Computed values

Task: estimate the r2SCAN result for Hf2ZrCN2 (space group P-3m1).
Answer: formation enthalpy -1.8 eV per atom

Task: estimate the HSE06 result for a two-dimensional crystal of MoS₂.
Answer: calculated direct gap Eg,dir 2.311 eV

Q: What does PBE give for alpha-CdSO₄ (+2% (100) biaxial strain) (remark: doubtful)?
A: The hole effective mass mh* harmonically averaged over directions is 9.033 m_e.

Task: estimate the r2SCAN result for TlScF₄ (space group No. 123) (uniaxial strain ε = +3% along [001]).
Answer: average volume per atom 18 A^3/atom

Task: estimate the PBE+D3(BJ) result for Ga₂TeS (space group No. 187) (+0.75% (0001) biaxial strain).
Answer: a-axis length 3.878 Å, lattice parameter c 15.92 Å, calculated density 4.790 g/cm^3, mean nearest-neighbor separation 2.479 Å, minimum distance from S to its nearest neighbors 2.431 Å and longest center-to-vertex distance in the S coordination polyhedron 2.431 Å

Measurements on GaP (F-43m) find a bulk modulus of 89.8 GPa (adiabatic, ultrasonic).
Task: estimate the LDA result for zinc-blende GaP.
Answer: bulk modulus 90 GPa

Q: What does r²SCAN+rVV10 give for AgCu₂Sb (space group No. 216)?
A: The mean density of states in a window of roughly ±0.2 eV centred on EF is 0.284 states/eV per atom and the mean Fermi speed is 6.480 10⁵ m/s.

Task: estimate the AM05 result for VSSe (space group No. 156) (remark: doubtful).
Answer: total DOS at the Fermi energy 0.839 states/eV per atom and max. atomic spin moment ms 0.000 μ_B

Q: What does PBE+D3(BJ) give for InBAsN (space group No. 160)?
A: The formation enthalpy is -0.1 eV per atom.

Q: What does PET-MAD-S 1.6 (machine-learned potential) give for CaSbI (space group Fmmm) (remark: without LO-TO splitting)?
A: The highest phonon wavenumber at q = 0 (without LO–TO splitting) is 203 cm-1.

Q: What does PET-OMAD-S (machine-learned potential) give for Mg2CdPCl3 (space group P4/mmm)?
A: The formation enthalpy is -1.2 eV per atom.

Q: What does LDA give for LaRhGe3 (space group I4mm)?
A: The mean density of states in a window of roughly ±0.2 eV centred on EF is 0.314 states/eV per atom.